Relaxed structures from a DFT study of a Ga vacancy near the interface of pseudomorphic Al0.5Ga0.5N on GaN(0001)

They can include metastable forms and reference structures, such as a clean host or a free molecule. Learned potentials proposed many of the starting structures, and made any amorphous part.

A periodic cell (Al40Ga119N160, net moment 1 μB), relaxed in r2SCAN:
319
Lattice="12.7344 0 0 0 11.0283 0 0 0 25.6158" pbc="T T T"
N 0 1.839 0.73
N 3.18 1.837 0.684
N 6.367 1.839 0.731
N 9.547 1.837 0.685
N 1.588 4.595 0.681
N 4.775 4.596 0.729
N 7.955 4.594 0.686
N 11.142 4.596 0.729
N 3.183 7.353 0.726
N 6.363 7.351 0.684
N 9.551 7.353 0.73
N 12.731 7.351 0.681
N 1.592 10.11 0.729
N 4.772 10.108 0.684
N 7.959 10.11 0.731
N 11.139 10.108 0.684
Ga 4.768 0.916 1.34
Ga 11.136 0.916 1.34
Ga 3.176 3.674 1.339
Ga 9.544 3.673 1.34
Ga 1.585 6.43 1.338
Ga 7.952 6.431 1.34
Ga 6.36 9.187 1.34
Ga 12.727 9.187 1.339
Ga 1.595 0.922 1.352
Ga 7.962 0.922 1.353
Ga 0.004 3.68 1.351
Ga 6.37 3.68 1.353
Ga 4.778 6.437 1.351
Ga 11.147 6.437 1.351
Ga 3.187 9.193 1.351
Ga 9.554 9.193 1.353
N 1.592 0.92 3.306
N 4.772 0.918 3.299
N 7.959 0.921 3.307
N 11.139 0.918 3.299
N 0.001 3.678 3.305
N 3.18 3.676 3.298
N 6.367 3.678 3.306
N 9.548 3.676 3.299
N 1.589 6.433 3.297
N 4.776 6.435 3.305
N 7.956 6.433 3.299
N 11.143 6.435 3.305
N 3.184 9.192 3.305
N 6.364 9.19 3.299
N 9.551 9.192 3.306
N 12.731 9.189 3.297
Ga 3.183 1.839 3.937
Ga 6.365 1.838 3.934
Ga 9.55 1.839 3.938
Ga 12.732 1.838 3.933
Ga 1.591 4.596 3.937
Ga 4.773 4.595 3.934
Ga 7.959 4.596 3.937
Ga 11.141 4.595 3.934
Ga 0 7.353 3.937
Ga 3.181 7.352 3.933
Ga 6.367 7.353 3.937
Ga 9.549 7.352 3.934
Ga 1.59 10.109 3.933
Ga 4.775 10.11 3.937
Ga 7.957 10.109 3.934
Ga 11.142 10.11 3.937
N 3.183 1.839 5.893
N 6.366 1.838 5.892
N 9.55 1.839 5.894
N 12.733 1.839 5.891
N 1.591 4.596 5.893
N 4.774 4.596 5.891
N 7.959 4.596 5.893
N 11.141 4.596 5.891
N 0 7.353 5.893
N 3.183 7.353 5.891
N 6.367 7.353 5.893
N 9.55 7.353 5.891
N 1.591 10.11 5.891
N 4.775 10.11 5.894
N 7.958 10.11 5.892
N 11.142 10.11 5.893
Ga 1.59 0.92 6.525
Ga 4.775 0.92 6.526
Ga 7.958 0.919 6.527
Ga 11.142 0.92 6.526
Ga 3.183 3.677 6.526
Ga 6.366 3.676 6.525
Ga 9.55 3.677 6.526
Ga 12.733 3.677 6.526
Ga 1.591 6.434 6.526
Ga 4.774 6.434 6.526
Ga 7.959 6.434 6.526
Ga 11.141 6.434 6.526
Ga -0.001 9.191 6.526
Ga 3.182 9.191 6.526
Ga 6.367 9.191 6.526
Ga 9.55 9.191 6.526
N 1.591 0.921 8.483
N 4.775 0.921 8.482
N 7.958 0.919 8.485
N 11.142 0.92 8.482
N -0.001 3.677 8.484
N 3.183 3.677 8.481
N 6.367 3.676 8.483
N 9.55 3.676 8.481
N 1.592 6.435 8.482
N 4.775 6.435 8.484
N 7.959 6.434 8.481
N 11.142 6.434 8.484
N -0.001 9.191 8.482
N 3.183 9.192 8.484
N 6.367 9.192 8.482
N 9.55 9.191 8.484
Ga 3.184 1.84 9.115
Ga 6.366 1.838 9.118
Ga 9.551 1.839 9.117
Ga 12.732 1.838 9.118
Ga 1.592 4.597 9.115
Ga 4.774 4.595 9.115
Ga 7.96 4.596 9.116
Ga 11.14 4.595 9.116
Ga 0.001 7.354 9.115
Ga 3.182 7.353 9.117
Ga 6.369 7.354 9.114
Ga 9.549 7.353 9.118
Ga 1.59 10.111 9.116
Ga 4.777 10.112 9.114
Ga 7.958 10.109 9.119
Ga 11.143 10.111 9.116
N 3.185 1.841 11.07
N 6.365 1.838 11.077
N 9.553 1.84 11.072
N 12.731 1.838 11.076
N 1.593 4.599 11.071
N 4.774 4.594 11.072
N 7.961 4.597 11.071
N 11.138 4.594 11.072
N 0.003 7.355 11.071
N 3.182 7.354 11.076
N 6.372 7.355 11.069
N 9.549 7.352 11.075
N 1.589 10.113 11.073
N 4.78 10.114 11.07
N 7.958 10.108 11.078
N 11.144 10.112 11.071
Ga 1.592 0.924 11.707
Ga 4.772 0.921 11.715
Ga 7.96 0.92 11.705
Ga 11.14 0.918 11.717
Ga 3.182 3.677 11.713
Ga 6.369 3.678 11.704
Ga 9.549 3.675 11.716
Ga 12.733 3.679 11.702
Ga 1.59 6.434 11.711
Ga 4.78 6.433 11.696
Ga 7.959 6.432 11.715
Ga 11.143 6.433 11.701
Ga -0.001 9.192 11.713
Ga 3.185 9.198 11.697
Ga 6.366 9.19 11.715
Ga 9.553 9.191 11.707
N 4.812 6.45 13.647
N 3.214 9.218 13.648
N 1.622 0.945 13.661
N 4.743 0.906 13.681
N 7.99 0.936 13.659
N 11.111 0.901 13.683
N 0.027 3.7 13.651
N 3.155 3.665 13.675
N 6.399 3.695 13.658
N 9.518 3.657 13.682
N 1.566 6.42 13.688
N 7.93 6.415 13.681
N 11.176 6.448 13.65
N 6.335 9.173 13.683
N 9.585 9.206 13.661
N 12.708 9.176 13.675
Ga 3.18 7.354 14.243
Al 3.182 1.847 14.267
Ga 6.369 1.839 14.274
Al 9.551 1.837 14.264
Ga 12.733 1.847 14.28
Al 1.589 4.604 14.267
Ga 4.776 4.597 14.272
Al 7.96 4.595 14.263
Ga 11.143 4.597 14.278
Al 0.006 7.35 14.264
Ga 9.559 7.349 14.279
Al 6.37 7.352 14.259
Ga 1.592 10.116 14.273
Al 4.776 10.114 14.26
Ga 7.963 10.108 14.277
Al 11.147 10.107 14.267
N 1.55 4.401 16.122
N 12.543 7.42 16.12
N 0.012 1.848 16.24
N 3.157 1.819 16.164
N 9.512 1.816 16.16
N 6.402 1.856 16.234
N 4.813 4.607 16.235
N 7.923 4.573 16.16
N 11.157 4.605 16.238
N 6.351 7.334 16.157
N 9.569 7.363 16.238
N 3.454 7.513 16.154
N 1.62 10.142 16.236
N 4.756 10.11 16.158
N 7.991 10.124 16.237
N 11.106 10.095 16.163
Al 1.589 0.939 16.802
Ga 4.774 0.931 16.81
Al 7.964 0.918 16.802
Ga 11.125 0.912 16.809
Ga 3.18 3.686 16.82
Al 6.376 3.672 16.803
Ga 9.535 3.665 16.808
Al 12.714 3.678 16.818
Al 4.834 6.405 16.821
Ga 7.959 6.421 16.81
Al 11.134 6.417 16.818
Ga 0.003 9.192 16.82
Ga 6.364 9.187 16.806
Al 9.558 9.187 16.801
Al 3.188 9.263 16.821
N 1.623 0.942 18.698
N 7.991 0.937 18.697
N 0.02 3.688 18.706
N 6.4 3.695 18.697
N 4.816 6.447 18.701
N 11.162 6.447 18.706
N 3.216 9.223 18.7
N 9.582 9.208 18.697
N 4.745 0.9 18.768
N 11.102 0.9 18.77
N 3.158 3.65 18.773
N 9.512 3.655 18.769
N 7.922 6.411 18.769
N 6.333 9.17 18.766
N 12.697 9.184 18.772
N 1.557 6.415 18.933
Ga 0 1.837 19.341
Al 3.179 1.831 19.338
Ga 6.375 1.842 19.34
Al 9.541 1.835 19.339
Al 1.583 4.57 19.319
Ga 4.781 4.593 19.346
Al 7.951 4.59 19.34
Ga 11.143 4.596 19.346
Ga 3.198 7.363 19.313
Al 6.365 7.35 19.341
Ga 9.55 7.356 19.342
Al 12.707 7.36 19.319
Ga 1.592 10.118 19.345
Al 4.774 10.11 19.341
Ga 7.965 10.113 19.337
Al 11.13 10.109 19.338
N 3.146 1.814 21.23
N 9.511 1.817 21.231
N 1.554 4.564 21.226
N 7.92 4.574 21.231
N 6.33 7.332 21.23
N 12.687 7.337 21.226
N 4.739 10.089 21.23
N 11.101 10.089 21.23
N 0.027 1.852 21.302
N 6.396 1.856 21.301
N 4.806 4.612 21.303
N 11.168 4.611 21.304
N 3.218 7.373 21.291
N 9.576 7.37 21.302
N 1.62 10.128 21.302
N 7.987 10.127 21.299
Ga 1.578 6.427 21.847
Al 1.593 0.922 21.872
Ga 4.765 0.914 21.87
Al 7.961 0.921 21.871
Ga 11.129 0.913 21.87
Al -0.001 3.676 21.869
Ga 3.172 3.669 21.868
Al 6.37 3.678 21.873
Ga 9.537 3.669 21.872
Al 4.778 6.436 21.868
Ga 7.947 6.427 21.871
Al 11.141 6.435 21.869
Al 3.186 9.194 21.867
Ga 6.356 9.185 21.87
Al 9.551 9.192 21.871
Ga 12.721 9.186 21.868
N 1.626 0.94 23.765
N 4.739 0.899 23.828
N 7.992 0.939 23.765
N 11.105 0.899 23.828
N 0.033 3.696 23.763
N 3.147 3.656 23.826
N 6.401 3.696 23.766
N 9.513 3.656 23.829
N 1.555 6.413 23.815
N 7.922 6.413 23.829
N 4.809 6.454 23.762
N 11.175 6.454 23.763
N 3.217 9.211 23.762
N 6.331 9.17 23.828
N 9.584 9.211 23.765
N 12.697 9.171 23.826
Ga 0.003 1.841 24.395
Al 3.179 1.836 24.403
Ga 6.37 1.84 24.396
Al 9.545 1.836 24.404
Al 1.586 4.595 24.397
Ga 4.778 4.598 24.394
Al 7.954 4.593 24.404
Ga 11.145 4.598 24.394
Al 12.731 7.35 24.397
Ga 3.184 7.354 24.389
Al 6.361 7.35 24.403
Ga 9.553 7.355 24.395
Ga 1.595 10.112 24.393
Al 4.77 10.107 24.402
Ga 7.962 10.112 24.396
Al 11.137 10.107 24.403

A periodic cell (Al40Ga119N160, charge +1, net moment 2 μB), relaxed in r2SCAN:
319
Lattice="12.7344 0 0 0 11.0283 0 0 0 25.6158" pbc="T T T"
N 0.001 1.839 0.734
N 3.181 1.837 0.688
N 6.368 1.839 0.733
N 9.548 1.837 0.688
N 1.589 4.595 0.687
N 4.776 4.597 0.733
N 7.957 4.594 0.688
N 11.144 4.596 0.733
N 3.184 7.353 0.732
N 6.365 7.351 0.687
N 9.552 7.353 0.733
N 12.732 7.351 0.686
N 1.593 10.11 0.733
N 4.773 10.108 0.687
N 7.96 10.11 0.732
N 11.14 10.108 0.688
Ga 4.769 0.916 1.345
Ga 11.136 0.916 1.346
Ga 3.177 3.674 1.345
Ga 9.544 3.673 1.346
Ga 1.586 6.43 1.346
Ga 7.953 6.43 1.345
Ga 6.361 9.187 1.345
Ga 12.728 9.187 1.345
Ga 1.597 0.922 1.358
Ga 7.963 0.922 1.357
Ga 0.005 3.68 1.358
Ga 6.372 3.679 1.357
Ga 4.78 6.437 1.357
Ga 11.147 6.437 1.357
Ga 3.188 9.193 1.357
Ga 9.555 9.194 1.357
N 1.593 0.92 3.309
N 4.772 0.918 3.301
N 7.96 0.92 3.309
N 11.14 0.918 3.302
N 0.001 3.678 3.309
N 3.18 3.676 3.302
N 6.368 3.678 3.309
N 9.548 3.675 3.302
N 1.589 6.433 3.302
N 4.776 6.435 3.309
N 7.956 6.433 3.301
N 11.143 6.435 3.309
N 3.184 9.191 3.309
N 6.364 9.19 3.301
N 9.552 9.192 3.309
N 12.732 9.189 3.302
Ga 3.184 1.839 3.939
Ga 6.365 1.838 3.936
Ga 9.55 1.839 3.939
Ga 12.732 1.838 3.936
Ga 1.592 4.596 3.94
Ga 4.774 4.595 3.937
Ga 7.959 4.596 3.939
Ga 11.141 4.595 3.937
Ga 0 7.353 3.94
Ga 3.182 7.352 3.937
Ga 6.367 7.353 3.939
Ga 9.549 7.352 3.936
Ga 1.59 10.109 3.936
Ga 4.775 10.11 3.939
Ga 7.957 10.109 3.936
Ga 11.142 10.11 3.94
N 3.183 1.839 5.896
N 6.366 1.838 5.893
N 9.55 1.838 5.895
N 12.733 1.839 5.894
N 1.591 4.596 5.897
N 4.774 4.595 5.894
N 7.958 4.596 5.895
N 11.141 4.595 5.894
N -0.001 7.353 5.897
N 3.182 7.352 5.895
N 6.366 7.353 5.896
N 9.549 7.352 5.894
N 1.59 10.109 5.894
N 4.774 10.11 5.896
N 7.957 10.11 5.893
N 11.142 10.11 5.896
Ga 1.59 0.92 6.523
Ga 4.775 0.92 6.524
Ga 7.957 0.919 6.525
Ga 11.141 0.92 6.524
Ga 3.183 3.677 6.525
Ga 6.366 3.676 6.524
Ga 9.549 3.676 6.524
Ga 12.733 3.676 6.525
Ga 1.591 6.434 6.526
Ga 4.774 6.434 6.525
Ga 7.958 6.433 6.524
Ga 11.14 6.434 6.525
Ga 3.182 9.191 6.525
Ga 6.367 9.191 6.525
Ga 9.548 9.191 6.524
Ga 12.733 9.191 6.525
N 1.59 0.92 8.483
N 4.774 0.92 8.482
N 7.957 0.919 8.485
N 11.14 0.92 8.482
N 3.182 3.677 8.484
N 6.366 3.676 8.484
N 9.548 3.676 8.481
N 12.733 3.676 8.486
N 1.59 6.434 8.486
N 4.773 6.434 8.486
N 7.957 6.433 8.482
N 11.14 6.434 8.486
N 3.182 9.191 8.486
N 6.366 9.191 8.482
N 9.548 9.191 8.484
N 12.732 9.191 8.484
Ga 3.184 1.838 9.108
Ga 6.365 1.838 9.114
Ga 9.549 1.839 9.111
Ga 12.731 1.836 9.111
Ga 1.591 4.596 9.11
Ga 4.775 4.594 9.11
Ga 7.958 4.596 9.11
Ga 11.138 4.594 9.109
Ga -0.001 7.354 9.11
Ga 3.182 7.353 9.112
Ga 6.368 7.354 9.109
Ga 9.546 7.353 9.111
Ga 1.59 10.111 9.11
Ga 4.777 10.111 9.11
Ga 7.956 10.109 9.114
Ga 11.14 10.111 9.108
N 3.185 1.838 11.068
N 6.364 1.837 11.076
N 9.55 1.839 11.07
N 12.729 1.835 11.074
N 1.592 4.597 11.076
N 4.775 4.593 11.071
N 7.96 4.596 11.07
N 11.135 4.592 11.07
N 0 7.354 11.075
N 3.18 7.352 11.08
N 6.369 7.355 11.069
N 9.544 7.353 11.073
N 1.589 10.112 11.072
N 4.778 10.112 11.069
N 7.955 10.108 11.077
N 11.14 10.112 11.068
Ga 1.591 0.923 11.697
Ga 4.774 0.919 11.707
Ga 7.958 0.919 11.698
Ga 11.136 0.918 11.707
Ga 3.187 3.672 11.696
Ga 6.369 3.676 11.697
Ga 9.545 3.674 11.707
Ga 12.727 3.674 11.686
Ga 1.589 6.434 11.696
Ga 4.78 6.432 11.689
Ga 7.955 6.431 11.706
Ga 11.135 6.431 11.685
Ga 3.184 9.198 11.69
Ga 6.364 9.19 11.708
Ga 9.549 9.191 11.697
Ga 12.73 9.198 11.695
N 0.023 3.694 13.644
N 4.809 6.448 13.646
N 11.167 6.447 13.641
N 3.212 9.216 13.647
N 1.622 0.943 13.657
N 4.743 0.903 13.679
N 7.989 0.936 13.656
N 11.109 0.901 13.679
N 3.158 3.659 13.668
N 6.398 3.694 13.655
N 9.518 3.657 13.68
N 1.56 6.418 13.701
N 7.926 6.414 13.677
N 6.334 9.172 13.68
N 9.582 9.207 13.657
N 12.704 9.182 13.666
Al 1.592 4.591 14.208
Ga 3.185 7.356 14.236
Al 12.726 7.359 14.205
Al 3.185 1.841 14.252
Ga 6.369 1.838 14.266
Al 9.548 1.837 14.255
Ga 12.73 1.839 14.264
Ga 4.779 4.596 14.261
Al 7.958 4.595 14.255
Ga 11.139 4.595 14.263
Al 6.368 7.353 14.252
Ga 9.548 7.351 14.262
Ga 1.592 10.116 14.261
Al 4.777 10.113 14.252
Ga 7.959 10.11 14.269
Al 11.141 10.11 14.252
N 1.558 4.343 16.091
N 12.489 7.456 16.084
N 0.018 1.848 16.23
N 3.156 1.819 16.156
N 9.514 1.817 16.155
N 6.402 1.857 16.23
N 4.815 4.609 16.231
N 7.926 4.575 16.155
N 11.162 4.608 16.233
N 6.351 7.336 16.153
N 9.568 7.368 16.229
N 3.442 7.504 16.156
N 1.621 10.141 16.231
N 4.753 10.107 16.154
N 7.99 10.126 16.232
N 11.105 10.095 16.154
Al 1.593 0.937 16.8
Ga 4.782 0.926 16.807
Al 7.963 0.918 16.799
Ga 11.12 0.914 16.806
Ga 3.22 3.662 16.827
Al 6.382 3.672 16.8
Ga 9.529 3.662 16.805
Al 12.682 3.652 16.825
Al 4.839 6.408 16.819
Ga 7.953 6.421 16.806
Al 11.094 6.405 16.823
Ga 0 9.232 16.824
Ga 6.365 9.188 16.804
Al 9.551 9.191 16.798
Al 3.192 9.262 16.819
N 1.626 0.942 18.694
N 7.993 0.939 18.692
N 0.025 3.692 18.702
N 6.402 3.696 18.693
N 4.818 6.447 18.698
N 11.169 6.448 18.7
N 3.217 9.223 18.699
N 9.585 9.209 18.692
N 4.746 0.902 18.763
N 11.106 0.902 18.763
N 3.16 3.652 18.769
N 9.517 3.657 18.764
N 7.926 6.412 18.764
N 6.334 9.17 18.762
N 12.7 9.183 18.768
N 1.562 6.414 18.984
Ga 0.002 1.831 19.347
Al 3.183 1.826 19.343
Ga 6.379 1.843 19.343
Al 9.541 1.835 19.34
Al 1.587 4.54 19.349
Al 7.953 4.591 19.341
Ga 3.228 7.378 19.335
Al 6.371 7.353 19.343
Ga 9.546 7.361 19.346
Al 12.684 7.376 19.346
Al 4.78 10.113 19.343
Ga 7.966 10.115 19.339
Al 11.127 10.113 19.342
Ga 4.79 4.594 19.354
Ga 11.142 4.596 19.355
Ga 1.598 10.121 19.353
N 3.148 1.816 21.229
N 9.514 1.817 21.228
N 1.556 4.566 21.235
N 7.923 4.574 21.229
N 6.332 7.332 21.229
N 12.692 7.335 21.233
N 4.741 10.09 21.228
N 11.105 10.089 21.228
N 0.029 1.855 21.3
N 6.399 1.856 21.299
N 4.808 4.612 21.303
N 11.171 4.612 21.304
N 3.219 7.373 21.298
N 9.58 7.37 21.299
N 1.622 10.13 21.302
N 7.99 10.127 21.296
Al 1.596 0.924 21.879
Ga 4.769 0.914 21.877
Al 7.963 0.921 21.875
Ga 11.129 0.914 21.877
Ga 3.181 3.666 21.881
Al 6.374 3.677 21.878
Ga 9.537 3.668 21.878
Al 12.732 3.675 21.881
Ga 1.583 6.428 21.872
Al 4.785 6.434 21.878
Ga 7.949 6.426 21.877
Al 11.14 6.433 21.88
Al 3.19 9.199 21.877
Ga 6.359 9.185 21.875
Al 9.553 9.194 21.876
Ga 12.723 9.193 21.88
N 1.627 0.941 23.767
N 4.74 0.899 23.829
N 7.994 0.94 23.765
N 11.107 0.899 23.829
N 0.035 3.696 23.768
N 3.149 3.656 23.83
N 6.403 3.697 23.767
N 9.515 3.656 23.83
N 1.557 6.413 23.824
N 7.924 6.413 23.829
N 4.811 6.454 23.765
N 11.177 6.454 23.767
N 3.219 9.211 23.765
N 6.332 9.17 23.828
N 9.586 9.211 23.765
N 12.699 9.171 23.829
Ga 0.004 1.84 24.404
Al 3.18 1.835 24.411
Ga 6.372 1.841 24.402
Al 9.546 1.836 24.409
Al 1.588 4.594 24.409
Ga 4.781 4.598 24.403
Al 7.955 4.593 24.41
Ga 11.146 4.598 24.403
Ga 3.188 7.355 24.401
Al 6.364 7.351 24.409
Ga 9.554 7.356 24.402
Al 12.731 7.35 24.409
Ga 1.597 10.113 24.403
Al 4.773 10.108 24.409
Ga 7.963 10.113 24.401
Al 11.137 10.108 24.41

A periodic cell (Al40Ga119N160, charge +1), relaxed in r2SCAN:
319
Lattice="12.7344 0 0 0 11.0283 0 0 0 25.6158" pbc="T T T"
N 3.173 1.835 0.67
N 6.358 1.834 0.722
N 9.54 1.831 0.682
N 12.728 1.835 0.721
N 1.581 4.591 0.673
N 4.765 4.594 0.714
N 7.946 4.589 0.678
N 11.136 4.591 0.72
N 3.174 7.348 0.716
N 6.352 7.346 0.671
N 9.543 7.347 0.721
N 12.725 7.345 0.673
N 1.586 10.104 0.714
N 4.761 10.102 0.669
N 7.95 10.104 0.723
N 11.135 10.101 0.676
Ga 1.59 0.917 1.346
Ga 4.759 0.911 1.335
Ga 11.13 0.91 1.339
Ga 3.169 3.669 1.336
Ga 6.361 3.676 1.348
Ga 9.537 3.669 1.339
Ga 1.578 6.425 1.339
Ga 4.77 6.432 1.349
Ga 7.943 6.427 1.337
Ga 11.14 6.431 1.35
Ga 3.18 9.188 1.349
Ga 6.351 9.182 1.335
Ga 9.548 9.188 1.349
Ga 12.723 9.182 1.338
Ga 7.954 0.917 1.351
Ga 12.732 3.675 1.35
N 1.592 0.919 3.302
N 4.77 0.917 3.295
N 7.959 0.92 3.306
N 11.14 0.917 3.299
N 0.001 3.676 3.305
N 3.179 3.675 3.295
N 6.366 3.677 3.303
N 9.548 3.675 3.298
N 1.588 6.431 3.297
N 4.774 6.434 3.303
N 7.955 6.432 3.296
N 11.144 6.434 3.304
N 3.183 9.191 3.303
N 6.362 9.188 3.295
N 9.552 9.191 3.304
N 12.732 9.188 3.297
Ga -0.001 1.837 3.937
Ga 3.182 1.839 3.939
Ga 6.364 1.838 3.934
Ga 9.552 1.838 3.939
Ga 1.591 4.595 3.94
Ga 4.772 4.595 3.935
Ga 7.958 4.596 3.938
Ga 11.142 4.595 3.937
Ga 0 7.353 3.941
Ga 3.182 7.352 3.936
Ga 6.367 7.353 3.938
Ga 9.55 7.351 3.936
Ga 1.59 10.109 3.937
Ga 4.775 10.11 3.938
Ga 7.957 10.108 3.935
Ga 11.144 10.109 3.94
N 0.007 1.843 5.899
N 3.187 1.843 5.899
N 6.371 1.842 5.895
N 9.559 1.842 5.899
N 1.597 4.6 5.899
N 4.779 4.599 5.895
N 7.966 4.599 5.899
N 11.15 4.599 5.898
N 0.007 7.356 5.899
N 3.189 7.356 5.897
N 6.374 7.356 5.897
N 9.559 7.355 5.897
N 1.597 10.114 5.898
N 4.781 10.114 5.897
N 7.966 10.111 5.896
N 11.151 10.112 5.9
Ga 1.597 0.923 6.537
Ga 4.78 0.924 6.53
Ga 7.965 0.923 6.527
Ga 11.151 0.922 6.534
Ga 0.007 3.681 6.536
Ga 3.188 3.682 6.534
Ga 6.371 3.681 6.53
Ga 9.559 3.681 6.532
Ga 1.599 6.438 6.533
Ga 4.782 6.437 6.53
Ga 7.967 6.438 6.531
Ga 11.152 6.437 6.535
Ga 0.008 9.193 6.536
Ga 3.189 9.195 6.532
Ga 6.374 9.195 6.529
Ga 9.559 9.193 6.532
N 1.602 0.926 8.503
N 4.784 0.93 8.491
N 7.971 0.927 8.489
N 11.159 0.925 8.496
N 0.015 3.686 8.502
N 3.192 3.688 8.496
N 6.376 3.687 8.494
N 9.568 3.684 8.494
N 1.608 6.442 8.494
N 4.789 6.441 8.493
N 7.976 6.443 8.492
N 11.162 6.439 8.5
N 0.016 9.194 8.498
N 3.195 9.2 8.494
N 6.38 9.199 8.489
N 9.568 9.196 8.496
Ga 0.012 1.85 9.133
Ga 6.378 1.846 9.118
Ga 9.566 1.845 9.12
Ga 3.195 1.852 9.126
Ga 1.605 4.611 9.135
Ga 4.784 4.605 9.13
Ga 7.974 4.603 9.117
Ga 11.157 4.603 9.135
Ga 0.022 7.357 9.135
Ga 3.199 7.362 9.124
Ga 6.383 7.361 9.12
Ga 9.57 7.357 9.128
Ga 1.604 10.114 9.135
Ga 4.788 10.12 9.121
Ga 7.974 10.116 9.118
Ga 11.163 10.115 9.128
N 6.381 1.849 11.081
N 9.574 1.845 11.081
N 0.015 1.858 11.103
N 3.197 1.864 11.092
N 1.61 4.627 11.103
N 4.781 4.61 11.1
N 7.98 4.605 11.077
N 11.163 4.606 11.107
N 0.039 7.356 11.103
N 3.21 7.369 11.083
N 6.393 7.364 11.082
N 9.584 7.356 11.096
N 1.607 10.114 11.106
N 4.796 10.127 11.083
N 7.983 10.117 11.081
N 11.176 10.114 11.095
Ga 1.609 0.932 11.712
Ga 4.787 0.938 11.714
Ga 7.977 0.93 11.701
Ga 11.161 0.925 11.724
Ga 0.028 3.699 11.735
Ga 3.185 3.699 11.739
Ga 6.384 3.69 11.7
Ga 9.566 3.681 11.717
Ga 7.984 6.441 11.712
Ga 11.182 6.445 11.733
Ga 4.794 6.457 11.721
Ga 0.022 9.183 11.742
Ga 3.212 9.196 11.723
Ga 6.388 9.204 11.708
Ga 9.576 9.2 11.709
Ga 1.643 6.463 11.759
N 4.752 0.941 13.687
N 8.006 0.948 13.658
N 11.138 0.899 13.7
N 1.637 0.953 13.671
N 0.069 3.732 13.714
N 3.137 3.704 13.735
N 6.412 3.711 13.657
N 9.536 3.659 13.689
N 7.972 6.425 13.684
N 1.662 6.472 13.746
N 4.847 6.478 13.676
N 11.238 6.461 13.711
N 0.004 9.14 13.739
N 3.252 9.234 13.678
N 6.365 9.196 13.678
N 9.613 9.214 13.667
Al 6.415 7.374 14.242
Al 4.81 10.147 14.243
Al 9.568 1.835 14.262
Ga 0.019 1.857 14.279
Al 3.186 1.873 14.268
Ga 6.386 1.857 14.266
Ga 4.792 4.62 14.253
Al 7.974 4.604 14.256
Ga 11.147 4.595 14.289
Al 1.602 4.691 14.321
Al 0.094 7.315 14.322
Ga 9.594 7.359 14.275
Ga 1.622 10.121 14.259
Ga 7.99 10.121 14.267
Al 11.178 10.098 14.273
Ga 3.286 7.415 14.49
N 6.391 7.359 16.14
N 4.782 10.149 16.142
N 9.527 1.792 16.159
N 0.038 1.876 16.241
N 3.123 1.893 16.168
N 6.404 1.875 16.228
N 4.788 4.646 16.217
N 7.917 4.579 16.154
N 11.117 4.576 16.247
N 9.631 7.36 16.237
N 11.169 10.034 16.173
N 1.645 10.123 16.223
N 8.022 10.127 16.228
N 1.424 4.82 16.315
N 0.123 7.094 16.319
Al 4.84 6.466 16.721
Al 3.241 9.246 16.724
Al 1.595 0.939 16.798
Al 7.964 0.916 16.795
Ga 11.147 0.891 16.804
Ga 4.767 0.968 16.797
Ga 9.505 3.638 16.809
Al 6.363 3.692 16.79
Al 12.657 3.682 16.839
Ga 3.156 3.76 16.821
Ga 7.981 6.426 16.799
Al 11.126 6.357 16.841
Ga 0.064 9.137 16.826
Ga 6.388 9.21 16.788
Al 9.579 9.179 16.802
N 1.395 6.317 16.883
N 1.411 6.328 18.455
N 4.766 6.459 18.61
N 3.202 9.178 18.611
N 1.61 0.922 18.685
N 4.72 0.896 18.748
N 7.971 0.929 18.687
N 6.37 3.694 18.68
N 12.704 3.651 18.708
N 11.109 6.415 18.71
N 6.323 9.169 18.74
N 9.57 9.194 18.692
N 11.089 0.874 18.757
N 9.478 3.633 18.765
N 3.121 3.657 18.752
N 7.893 6.403 18.752
N 12.692 9.147 18.756
Ga 3.135 7.328 19.208
Al 3.159 1.825 19.324
Ga 6.356 1.836 19.33
Al 9.523 1.814 19.335
Ga 12.713 1.803 19.343
Al 1.526 4.539 19.271
Ga 4.758 4.6 19.312
Al 7.923 4.581 19.332
Ga 9.511 7.347 19.345
Al 12.654 7.323 19.272
Al 6.333 7.351 19.304
Ga 1.59 10.097 19.314
Al 4.758 10.095 19.302
Ga 7.952 10.107 19.331
Al 11.117 10.087 19.331
Ga 11.096 4.566 19.359
N 3.126 1.812 21.208
N 9.497 1.801 21.222
N 1.525 4.579 21.161
N 7.898 4.564 21.218
N 3.163 7.343 21.186
N 6.298 7.32 21.192
N 12.686 7.303 21.163
N 4.712 10.073 21.19
N 11.091 10.07 21.216
N 0.013 1.839 21.292
N 6.376 1.846 21.285
N 4.782 4.609 21.264
N 11.143 4.594 21.301
N 9.555 7.359 21.294
N 1.608 10.112 21.265
N 7.969 10.115 21.287
Ga 3.147 3.669 21.839
Ga 1.556 6.413 21.845
Al 4.745 6.428 21.83
Al 3.165 9.17 21.829
Ga 12.711 9.163 21.842
Al 1.58 0.908 21.858
Ga 4.744 0.901 21.853
Al 7.942 0.91 21.866
Ga 11.114 0.897 21.869
Al 6.346 3.67 21.859
Ga 9.511 3.653 21.873
Al 12.717 3.667 21.853
Ga 7.918 6.417 21.861
Al 11.125 6.421 21.853
Ga 6.334 9.174 21.85
Al 9.535 9.182 21.867
N 1.614 0.926 23.748
N 0.025 3.689 23.744
N 6.381 3.691 23.749
N 11.166 6.448 23.745
N 4.785 6.451 23.725
N 3.204 9.191 23.724
N 4.723 0.888 23.807
N 7.978 0.932 23.756
N 11.094 0.889 23.82
N 9.498 3.647 23.823
N 3.128 3.651 23.797
N 1.541 6.404 23.796
N 7.903 6.406 23.814
N 6.315 9.162 23.805
N 9.571 9.204 23.756
N 12.687 9.155 23.799
Al 3.165 1.829 24.389
Ga 6.354 1.833 24.388
Al 9.532 1.826 24.403
Ga 12.728 1.832 24.387
Al 1.573 4.585 24.393
Ga 4.76 4.595 24.379
Al 7.936 4.586 24.398
Ga 11.134 4.59 24.386
Ga 3.171 7.346 24.385
Al 6.342 7.343 24.389
Ga 9.54 7.347 24.387
Al 12.717 7.341 24.394
Ga 1.585 10.098 24.379
Al 4.754 10.096 24.387
Ga 7.947 10.104 24.39
Al 11.128 10.096 24.396
